Simulation summary

Formula, Space group, Case, Method, Remark, Result
CaOBr, C2/m, -, HSE06+D3, -, calculated energy band gap 4.8 eV
Nb₄AlC₂P, P6̄m2, "neutral antisite carbon on the phosphorus sublattice (CP), 32-atom host supercell", DFT-PBEsol, -, D(E) averaged from about 0.4 eV below to about 0.4 eV above EF 0.378 states/eV per atom
Co₃Pt₂Ni₄, C2/m, -, DFT-HSE06, doubtful: it includes the strain energy of another functional's geometry, E_f -0.2 eV per atom
WRh₂Co, -, "(100)-oriented film, ~8 Å thick ({0001} of the parent hexagonal lattice), outermost Co replaced by Ir", HISS, -, D(E) averaged from about 0.2 eV below to about 0.2 eV above EF 0.312 states/eV per atom; spin polarization near the Fermi level -9.50 %; maximum site-projected spin moment 2.151 Bohr magnetons
Ti₂ZrMoSe₈, C2/m, "isolated sheet, 1-layer", rVV10, -, E_vac − EF 5.4 eV
TiTa2AlC2, P63/mmc, "neutral C vacancy, 48-atom cell", DFT-PBEsol, -, D(E) averaged from about 0.4 eV below to about 0.4 eV above EF 0.292 states/eV per atom
Ta4GaC3, P63/mmc, "N substituting for C (site 1 of 2), 16.7% N", HSEsol, -, D(E) averaged from about 0.4 eV below to about 0.4 eV above EF 0.257 states/eV per atom
Ta₂Nb₇(0 1 0) slab, C2/m, 7.0 Å thick film, PBEsol+DMFT, -, largest persistent d-electron local moment in the paramagnet 0.168 Bohr magnetons; instantaneous d-shell moment (maximum over sites) 1.786 Bohr magnetons; m*/m_band 1.103
TiMn₇In, Imm2, -, DFT-r2SCAN, doubtful, D(E) averaged from about 0.4 eV below to about 0.4 eV above EF 0.695 states/eV per atom; spin polarization near the Fermi level 0.72 %; maximum site-projected spin moment 3.358 Bohr magnetons
WRh3, P63/mmc, "Na substituting for W, 1 in 6", r²SCAN+SOC, -, ΔE_sub 1.8 eV
Mo8Cr, I4/mmm, -, SevenNet-l3i5 (machine-learned potential), -, volume per atom 15 Å3/atom
Hf₂Au₃Cu, P4mm, -, DFT-PBEsol, -, E_f -0.5 eV per atom